Calculated properties

When niobium at the hafnium position (NbHf) in KCuHfS₃ [Cmcm] (1 in 6) is calculated with r²SCAN, the total spin magnetic moment of the cell is 1 Bohr magnetons and the largest single-site spin moment (m_max) is 0.704 Bohr magnetons.

We ran r²SCAN on lutetium at the hafnium position (LuHf) in HfNb₃O₆ [R3̄] (1 in 4) (remark: doubtful: the moment doesn't fit the electron count, so bands are partly filled on this k-mesh) and found that its total spin magnetic moment of the cell is 0.778 Bohr magnetons and its largest single-site spin moment (m_max) is 0.064 Bohr magnetons.

When Bi substituting for S in KLiS [P63/mmc] (1 in 8) is calculated with PBEsol+SOC (remark: doubtful: the moment doesn't fit the electron count, so bands are partly filled on this k-mesh), the total spin magnetic moment of the cell is 0.537 Bohr magnetons, the largest single-site spin moment (m_max) is 0.169 Bohr magnetons and the largest single-atom μ_orb (magnitude) is 0.091 Bohr magnetons.

We ran rMS-RPBEl on sodium at the indium position (NaIn) in hexagonal indium nitride (1 in 24) (remark: doubtful: the moment doesn't fit the electron count, so bands are partly filled on this k-mesh) and found that its total spin magnetic moment of the cell is 2.239 Bohr magnetons and its largest single-site spin moment (m_max) is 0.317 Bohr magnetons.

When gold at the nickel position (AuNi) in BaNiO₂ [Cmcm] (1 in 8) is calculated with SOGGA, the total spin magnetic moment of the cell is 1 Bohr magnetons and the largest single-site spin moment (m_max) is 0.158 Bohr magnetons.

We ran mBEEF on a neutral In vacancy (site 5 of 5) in In5GaP4Sb2 [P3m1] (36-atom cell) (remark: doubtful) and found that its total spin magnetic moment of the cell is 0.333 Bohr magnetons and its largest single-site spin moment (m_max) is 0.083 Bohr magnetons.

When chlorine at the sulfur position (ClS) (site 1 of 5) in Cd₂Zn₅S₅Te₂ [R3m] (1 in 15) is calculated with r²SCAN (remark: doubtful), the total spin magnetic moment of the cell is 0.333 Bohr magnetons and the largest single-site spin moment (m_max) is 0.020 Bohr magnetons.

When platinum at the indium position (PtIn) in ZB indium arsenide (1 in 16) is calculated with PBEsol+SOC (remark: doubtful: the moment doesn't fit the electron count, so bands are partly filled on this k-mesh), the total spin magnetic moment of the cell is 1.558 Bohr magnetons, the largest single-site spin moment (m_max) is 0.404 Bohr magnetons and the largest single-atom μ_orb (magnitude) is 0.118 Bohr magnetons.

When cadmium at the tungsten position (CdW) (site 2 of 2) in monoclinic tungsten trioxide [P2₁/c] (1 in 8) is calculated with r2SCAN+rVV10, the total spin magnetic moment of the cell is 2 Bohr magnetons and the largest single-site spin moment (m_max) is 1.072 Bohr magnetons.

When a neutral Ge vacancy (site 2 of 5) in Ti5Pt4NiGe5 [Cm] (45-atom cell) is calculated with r²SCAN, the total spin magnetic moment of the cell is 2 Bohr magnetons and the largest single-site spin moment (m_max) is 0.275 Bohr magnetons.

When a neutral molybdenum self-interstitial (Moᵢ) in WMoSe₄ [P6̄m2] (24-atom cell) is calculated with r²SCAN (remark: doubtful: the moment doesn't fit the electron count, so bands are partly filled on this k-mesh), the total spin magnetic moment of the cell is 0.873 Bohr magnetons and the largest single-site spin moment (m_max) is 0.486 Bohr magnetons.

When Zn substituting for Mo in wolframite-type MgMoO4 [P2/c] (1 in 4) is calculated with r²SCAN, the total spin magnetic moment of the cell is 4 Bohr magnetons and the largest single-site spin moment (m_max) is 0.892 Bohr magnetons.